First-principles data

crystal	symmetry	case	method	remark	K0 [GPa]
La2Rh4GaAl3	P-4m2	-	r²SCAN	-	120
ZnPd2Ag	Fm-3m, #225	started as I4/mmm	GGA-PBEsol	doubtful: differences from other cells or methods may come from unequal k-meshes, smearings or other settings	161
Ti3NbFe	C2/m	-	MACE-MPA-0 (machine-learned potential)	-	142
Zr4V2Ge5	Ibam	-	PET-OMat-S (machine-learned potential)	-	129